Task: estimate the DFT-r2SCAN result for LiSrAlN2 in P2_1/c.
Answer: E_form -1.09 eV/atom